Computed values

| Compound | Space group | Case | Theory | Result |
|---|---|---|---|---|
| SnGeSi14 | #111 | - | GFN1-xTB (tight binding) | lowest optical phonon at the zone centre (negative if imaginary) 68.21 cm⁻¹ |
| L12 LiAl3 | - | +1.5% uniaxial strain along [111] | r²SCAN | density of states within about 0.2 eV of the Fermi level 0.294 states/eV per atom; mean Fermi velocity 12.50 10⁵ m/s; energy relative to the unstrained cell 0.902 meV/atom; uniaxial stress, positive in tension 1.480 GPa |